DFT results

Compound  Symmetry  System  Method  Remark  Result
reaction of CH$_3$C(O)OOH with GeH$_2$(OH)(SiH$_3$) in water to give CH$_3$COOH and GeH(OH)$_2$(SiH$_3$)  -  in pure water, 1 M undissociated molecules, continuum solvation only  ωB97M-V/SMD//B3LYP-D4  checked against only a few measurements  Gibbs energy of reaction at 25 °C -378.6 kJ/mol; electronic energy of reaction -387.2 kJ/mol
Si  Fd-3m  interstitial B at the Frank partial of interstitial type, Burgers vector 1/3⟨111⟩, line along ⟨110⟩, fault plane (111), core structure: 5/7 ring, with every atom fourfold, one defect per 15.4 Å of line  HSE06 on r²SCAN geometries  the same calculation in r2SCAN missed its lab check  binding energy to the dislocation (positive if they attract, Fermi level at mid-gap, charge -1 at the core and +1 in the bulk) 2.20 eV; binding energy to the dislocation (positive if they attract, charge +1) 1.91 eV; binding energy to the dislocation (positive if they attract, charge -1) 2.83 eV
a-Al$_2$O$_3$ (7.2 OH/nm²)  -  inhibitor layer of ethanethiol (bound by EtSH + OH* → C2H5S* + H2O), 1.11 nm² surface unit cell  HSE06-D3(BJ)//r²SCAN+rVV10  r2SCAN+rVV10 missed its lab check on layers' densities and losses; one patch of a glass that a learned potential made; the full layer is unfavourable at 200 °C and 100 Pa; the slab has a lower form  reaction energy per added molecule (from 3.6 to 4.5 per nm²) 0.07 eV; reaction energy per added molecule (from 4.5 to 5.4 per nm²) 0.54 eV
hydroxyl-covered monoclinic ZrO$_2$(-111) with a bridging OH density of 4.5 × 10¹⁴ cm⁻²  -  surface Zr atom (bonded to 6 O, and to O of the adsorbate; 1.8 Å below the adsorbate-free surface's top heavy atom) beside reacted MeSO3H (split into CH3O3S (on Zr) and H (on O)), θ = 0.75 nm⁻²  PBEsol ΔSCF on r²SCAN+rVV10 geometries  its lab check passed, but had no case like this; its calibration, in a metal, may not carry over; other products may be lower; less sure for a transition metal in a compound  core-level Zr 3d5/2 binding energy (from the vacuum level of the adsorbate-free surface, calibrated to one measured line) 185.94 eV
amorphous InGaZnO$_4$ quenched at 270 K/ps  -  Zn atom (bonded to 5 O; 3.74 Å from the defect) at an O vacancy (charge 0; the missing O was bonded to 1 In, 2 Ga and 1 Zn; nearest metals Ga at 1.5 Å, Zn at 1.7 Å, Ga at 2.4 Å, In at 2.5 Å and In at 3.5 Å)  LAK on r²SCAN geometries  such values missed their lab check; a learned potential made the glass  quadrupole coupling C_Q of ⁶⁷Zn 23.8 MHz
wurtzite gallium mononitride  -  Re substitutional on Ga ($\mathrm{Re_{Ga}}$), total magnetization (μB): 1 for q = +1, 0 for q = 0  r2SCAN  one charge would lose its carrier to a band; from an extrapolated curve; such barriers missed their lab check, and real ones can be far lower  classical capture barrier from the configuration-coordinate curves (hole capture at charge 0) 2.13 eV
wurtzite AlN alloyed with Gd at 8.33% of the cation sites  -  (0001) film, ε$_{xx}$ = ε$_{yy}$ = +1%, single SQS cell (Al$_{44}$Gd$_4$N$_{48}$), single ferroelectric domain  r²SCAN+rVV10  not checked against measurements  piezoelectric constant e33 1.81 C/m²; piezoelectric constant e31 -0.58 C/m²; piezoelectric constant e15 -0.27 C/m²; piezoelectric constant e31,f of a clamped film -1.23 C/m²
Lu,Ta-codoped polar orthorhombic Hf$_{0.5}$Zr$_{0.5}$O$_2$ (Pca2₁) with 6.25% Lu and 6.25% Ta on the cation sites  -  0 GPa, Hf$_{14}$Zr$_{14}$Lu$_2$Ta$_2$O$_{64}$ quasirandom supercell, single configuration  r²SCAN+rVV10  not checked against measurements  mean optical permittivity 4.91
clean (010) face of orthorhombic NiSi (Pnma, shortest axis b)  -  Cl atom (bonded to Si of the surface) of reacted SiH2Cl2 (split into ClH2Si (on Ni and Si) and Cl (on Si)), θ = 0.89 nm⁻²  r²SCAN ΔSCF on r²SCAN+rVV10 geometries  not checked against measurements; the thin slab distorts; the surface is metastable, as it has a lower form; other products may be lower  core-level Cl 2p3/2 binding-energy shift (relative to Cl bonded to Si in gaseous SiH2Cl2, after adding the adsorbate-free surface's work function) -2.97 eV; initial-state part of the Cl 2p3/2 shift (relative to Cl bonded to Si in gaseous SiH2Cl2, after adding the adsorbate-free surface's work function) -0.12 eV; final-state (screening) part of the Cl 2p3/2 shift (relative to Cl bonded to Si in gaseous SiH2Cl2, after adding the adsorbate-free surface's work function) -2.85 eV
gaseous RuOCl2  -  name: dichlorooxoruthenium  ωB97M-V//ωB97X-D3(BJ)  a ground state's spin is unsure  electronic energy of the triplet relative to the singlet 0.16 eV
otherwise H-terminated Si(110)  -  reaction SiCl3* + H* → SiCl2* + HCl(g) (elimination from an adsorbed fragment; the group's Cl leaves with the other site's H, and its Si atom bonds to that site) at two bonded surface atoms (Ge-SiCl3 and Ge-H), 1.25 nm² surface cell  r²SCAN+rVV10  the saddle may be that of another motion; so low a frequency is only rough  lower bound on the transition state's imaginary frequency 25 cm-1
amorphous Si2N2O  -  one N2 molecule, at one cell's bottleneck, in a ring of 5 Si, 4 N and 1 O atoms, centred 1.87 Å from the nearest atom of the undisturbed glass, closest contact N to O 2.18 Å, at the transition state  r²SCAN+rVV10  a learned potential made the glass; for the intact gas, which may also react with the glass  harmonic wavenumber of the guest with the glass held still (highest mode) 2300 cm-1; harmonic wavenumber of the guest with the glass held still (2nd highest mode) 480 cm-1; harmonic wavenumber of the guest with the glass held still (3rd highest mode) 430 cm-1; harmonic wavenumber of the guest with the glass held still (4th highest mode) 320 cm-1; harmonic wavenumber of the guest with the glass held still (5th highest mode) 260 cm-1
Hf substituting for Se in free-standing monolayer 1T-HfSe$_2$  -  -  dielectric-dependent range-separated hybrid r²SCAN  such values missed their lab check  transition level above valence band (+2/+1) 0.94 eV; transition level below conduction band (+2/+1) 1.11 eV; transition level relative to the vacuum level (+2/+1) -5.55 eV; transition level above valence band (-1/-2) 2.10 eV; transition level below conduction band (-1/-2) -0.04 eV; transition level relative to the vacuum level (-1/-2) -4.40 eV
a free-standing (001) film of 6 cation layers cut from polar orthorhombic (Pca21) Hf0.5Zr0.5O2  -  polar axis c, Hf and Zr in alternate planes, 1×2 cell, with 2 × (OH⁻ added on the positive face and H⁺ added on the negative face), doped with 2 La for Hf and 1 O vacancy per 53 Å² cell, dopants in the outermost cation layer at the polarization's positive face  one-shot HSE06 on r²SCAN+rVV10 orbitals and geometries  not checked against measurements; includes a lasting rearrangement of the host; sensitive to the arrangement of H; the k-mesh can miss a band edge  ionisation energy (polarization's positive face) 6.80 eV; ionisation energy (polarization's negative face) 6.19 eV; electron affinity (polarization's positive face) 1.93 eV; electron affinity (polarization's negative face) 1.31 eV; computed band gap (counting any surface states) 4.9 eV
the Al adatom on Al/Sc-terminated L12 Al3Sc(211)  -  ideal cut, lowest-energy termination  RPBE  not checked against measurements  effective formation energy (against the bulk, stoichiometric crystal at 300 °C) 0.19 eV
clean Cu(111)  -  reaction [CH3O3S]* + Ru(EtCp)2 → EtCp* + [CH3O3S]Ru(EtCp) (Ru(EtCp)2 = bis(ethylcyclopentadienyl)ruthenium) at a full inhibitor layer of methanesulfonic acid (bound by MeSO3H → CH3SO3* + ½ H2; 5.4 per nm²), 1.48 nm² surface unit cell  rev-vdW-DF2//r²SCAN+rVV10  not checked against measurements; a surface atom is drawn up, over an unknown barrier; the reference layer relaxed to a lower form  reaction energy (from the separated reactants to the separated products) 2.73 eV
one additional Cl atom incorporated in an amorphous WN matrix  -  in one cell, at the highest saddle of the easiest endless path, with nearby atoms W 2.18, N 2.28, W 2.41, W 2.68 Å away, without zero-point energy  r2SCAN  not checked against measurements; for H in metallic glasses such barriers are mostly above the measured ones; a learned potential made the glass  activation energy of permeation (per atom, from Cl2 gas) 4.99 eV
monoclinic hafnium(IV) oxide  P2$_1$/c  As substitutional on Hf ($\mathrm{As_{Hf}}$), defects of charge -1 at 1×10²⁰ cm⁻³, no scattering by free electrons or holes, mean over crystal directions  r²SCAN + T-matrix and Boltzmann transport  this method missed its lab check on dopants that give free carriers; the defect's scattering is probably a little low; the host's anharmonic force constants fit less well than usual  lattice thermal conductivity at 200 K 18.0 W/(m K); lattice thermal conductivity at 400 K 8.78 W/(m K); lattice thermal conductivity at 600 K 6.01 W/(m K)
gas-phase reaction PH2Br → PH2 + Br  -  -  ωB97M(2)//PBE0-D3(BJ)  -  bond dissociation enthalpy at 298 K 269.9 kJ/mol
wurtzite AlN alloyed with Nd at 16.7% of the cation sites  -  0 GPa, Al$_{40}$Nd$_8$N$_{48}$ quasirandom supercell, single configuration  r2SCAN  -  static permittivity perpendicular to c (at fixed strain) 10.17; static permittivity along c (at fixed strain) 12.07
wurtzite GaN alloyed with Lu at 8.33% of the cation sites  -  (0001) film, -2% biaxial strain, one Ga$_{44}$Lu$_4$N$_{48}$ SQS  LDA  the same calculation in r2SCAN+rVV10 missed its lab check  optical permittivity perpendicular to c 5.71; optical permittivity along c 6.02
gas-phase dissociative attachment (e + SeCl(NCO) → NCO⁻ + SeCl)  -  -  PBE0-D3(BJ)//ωB97X-D3(BJ)  not checked against measurements  thermochemical threshold energy at 0 K -0.91 eV
an adlayer of NO on Si/Ti-terminated C54-TiSi2(131) (axes a < b < c)  -  1.11 nm² cell  optB88-vdW//rev-vdW-DF2  not checked against measurements  mean adsorption energy per adsorbate (negative if bound) (0.9 per nm²) -3.78 eV; mean adsorption energy per adsorbate (negative if bound) (3.6 per nm²) -3.37 eV; mean adsorption energy per adsorbate (negative if bound) (5.4 per nm²) -2.99 eV; mean adsorption energy per adsorbate (negative if bound) (10.9 per nm²) -2.25 eV
near-interface N dangling bond back-bonded to three Ga for SiO$_2$ on polar GaN faces  -  1.0 Å into the GaN from interface 2, the N face, (000-1), of GaN against SiO2, total charge 0, reaction: N• + H2 → N-H + H  HSE06  one path at one site in one model; the reactants have a lower arrangement; not checked against measurements  forward barrier 0.39 eV
aqueous [Ba(NH3)(H2O)8]²⁺  -  capped square antiprismatic, singlet  ωB97M-V/SMD//B3LYP-D4 with no outer waters  -  HOMO energy -10.840 eV; LUMO energy (may be a diffuse state) 0.206 eV; continuum solvation energy -771.0 kJ/mol; dipole moment (about the center of mass) 8.27 D
tetragonal (P42/nmc) Hf0.5Zr0.5O2  -  clamped to the polar phase's (001) plane at +1% biaxial strain, in its own lowest orientation, one quasi-random Hf16Zr16O64 cell  r²SCAN+rVV10  -  density 8.145 g/cm³; effective polar phonon frequency 140 cm-1
CH$_2$C(CH$_2$)NC(CH$_3$)NCCH$_2$* → CH$_3$C(N)NC(CH$_2$)CH$_2$* + CH$_2$C* on Ni-terminated δ-Ni$_2$Si(100) (b < a < c)  -  -  r²SCAN+rVV10//rev-vdW-DF2  not checked against measurements  reaction energy (each species adsorbed separately) -0.12 eV
amorphous mixed oxide of indium, gallium and zinc in the atomic proportions 5:1:6  -  Ga atom (bonded to 4 O; 3.63 Å from the defect) at interstitial H (charge -1; as H on metal; nearest metals Zn at 1.6 Å, Zn at 1.7 Å, In at 2.7 Å, In at 3.4 Å and Ga at 3.6 Å)  LAK on r²SCAN geometries  such values missed their lab check; a learned potential made the glass; usually not the lowest form at this charge; includes a lasting rearrangement of the glass; the sign means little, as η is near 1  quadrupole coupling C_Q of ⁷¹Ga -17.2 MHz
capacitor at V = 0 (film: wurtzite ZnO (0001), both electrodes: TaN (111) with N termination)  -  8 cation layers thick, TaN (NaCl structure) strained to the film's in-plane lattice, single-domain state, abrupt interfaces, layer 1 on the negative bound-charge side  r²SCAN+rVV10  not checked against measurements; an electrode reconstructed  density of states at the Fermi level in cation plane 7 0.0048 per eV per cation; density of states at the Fermi level in cation plane 8 0.041 per eV per cation
dissociation of adsorbed SiH$_3$N(CH$_3$)$_2$ into adsorbed N(CH$_3$)$_2$ and adsorbed SiH$_3$ on the Ru/Si-terminated (110) surface of CsCl-type RuSi  -  -  rev-vdW-DF2  not checked against measurements  reaction energy (each species adsorbed separately) 0.64 eV
cubic SiC (carborundum)  F-43m  Sb_Si at the (111) intrinsic stacking fault, charge q = +1, vs. the same site in the bulk on the polar fault's lower-energy side  PBEsol on rescaled r²SCAN geometries (VASP)  not checked against measurements; uncertain by about 0.01 eV from the potential step across the fault  site energy (0.3 Å from the fault's middle towards the cation face, in hexagonal stacking) 0.105 eV; site energy (2.2 Å from the fault's middle towards the anion face, in hexagonal stacking) 0.202 eV; site energy (2.8 Å from the fault's middle towards the cation face, in cubic stacking) 0.031 eV
2H-aluminium nitride  -  $\mathrm{V_{N}}$-mediated $\mathrm{C_{N}}$ diffusion, path: the lowest for long-range travel within one plane, charge 0  PBEsol  a rival form or path lies close; not checked against measurements  lowest principal value of the saddle's elastic dipole less the ground state's orientation average (positive if it expands the crystal) -0.9 eV; middle principal value of the saddle's elastic dipole less the ground state's orientation average (positive if it expands the crystal) 1.1 eV; highest principal value of the saddle's elastic dipole less the ground state's orientation average (positive if it expands the crystal) 16.9 eV